Computed values

According to r²SCAN, VO₂(R) has an electronic DOS in a window of about ±0.4 eV centered on the Fermi energy of 0.461 states/eV per atom, a spin polarization P close to the Fermi level of 99.63 % and a largest atomic spin magnetic moment of 0.960 μ_B.
At the r2SCAN+D3(BJ) level, the (0 1 0) surface of CdSiPAs (space group No. 9) (film thickness 12.2 Å) shows a VBM depth below vacuum of 5.48 eV.
At the GGA-PBEsol level, full-Heusler AlFeCo₂ shows an a-axis length of 5.627 Å. In the lab, it shows a = 5.73 Å (Heusler).
At the HSE level, a neutral Al antisite on the As site (Al(As)) (site 3 of 4) in AlIn₆P₃As₄ (space group No. 8) (42-atom supercell) shows an electronic DOS in a window of about ±0.4 eV centered on the Fermi energy of 0.339 states/eV per atom.
At the MGGAC level, InPdTiZr (space group No. 99) shows an electronic DOS in a window of about ±0.2 eV centered on the Fermi energy of 0.996 states/eV per atom and a ⟨v_F⟩ of 2.675 10⁵ m/s.
According to HSE, the (112̄0) surface of Cd₃MgSTe₃ (space group No. 156) (film thickness 4.5 Å) has a surface energy γ of 0.18 J/m2.
At the LDA level, Si-site P (P(Si)) (site 2 of 3) in ordered Ge₁.₅Si₁.₅C₄ (space group No. 160) (P doping level: 16.7%) shows a theoretical electronic gap between occupied and empty levels of 0.000 eV.
According to BEEF-vdW, Al₉Ni₄Co₂ (space group No. 146) has a theoretical band gap E_g of 0.00 eV.
According to MACE-MPA-0 (machine-learned potential), TiP₄ (space group No. 15) has a Hill-averaged shear modulus G_H of 51.14 GPa, a modulus of elasticity (Hill average) of 129.7 GPa, a Γ-point frequency of the computational cell's topmost phonon branch of 406.1 cm⁻¹, a Poisson's ratio from the Hill-averaged bulk and shear moduli of 0.268, a longitudinal sound velocity v_l (polycrystalline) of 7.012 km s⁻¹ and a polycrystalline transverse sound velocity of 3.947 km s⁻¹.
At the GGA-PBEsol level, Sc₄AsP₂Se (space group No. 123) shows a formation enthalpy of -1.60 eV per atom.
At the HISS level, the (1 0 1) surface of Li₂GeF₆ (space group No. 136) (film thickness 8.1 Å) shows a VBM depth below vacuum of 11.58 eV.
At the evGW0@r2SCAN level, Sb substituting for Cu in Cu2ZnSiSe4 (space group Pmn21) (1 in 8) shows a theoretical widest band gap in the vicinity of the Fermi level of 1.051 eV and a theoretical electronic gap between occupied and empty levels of 1.051 eV. Experimentally, undoped Cu2ZnSiSe4 (wurtz-stannite, Pmn21) has a band gap of 2.2 eV (300 K, indirect).
At the r²SCAN level, the (1 0 0) surface of BiAuBaSe₃ (space group No. 11) (film thickness 8.4 Å) shows a theoretical band gap E_g of 0.00 eV.
According to HSE, the (1 0 0) surface of TaCsSBr₄ (space group No. 5) (film thickness 5.6 Å) has a theoretical band gap E_g of 3.18 eV.
At the GGA-PBEsol level, the neutral W vacancy (V(W)) in WZr₂Si₂ (space group No. 127) (pure-element reservoirs, 30-atom supercell) shows an energy of formation of 2.22 eV.
At the r²SCAN level, the neutral O vacancy (V(O)) (site 2 of 4) in NiAgSO₄F (space group No. 2) (32-atom supercell) shows an average outward movement of the atoms coordinating the defect site of -0.073 Å and a largest displacement of a host atom of 0.339 Å.